First-principles data

compound, case, theory, TS C···H distance (bond cleavage) [Å], magnitude of the imaginary frequency at the transition state in the rigid-slab approximation [cm-1], net QTAIM charge on the adsorbate in the transition state [e], zero-point energy contribution to the forward activation barrier [eV]
reaction Ru(Me-amd)2(CO)2* → Ru(CH3NC(CH2)NCH3)(Me-amd)(CO)2* + H* on Ru(10-11), "Me-amd: N,N'-dimethylacetamidinate", rev-vdW-DF2, 1.40, 710, -1.15, -0.14